ZrSi5N8 (#216) was studied in HSEsol, where its calculated electronic band gap equals 4.40 eV.
Within SOGGA11, Al8P5As3 (Amm2) (Amm2 order with 38% unlike pairs) is found to have a V/N of 21.2 Å^3/atom.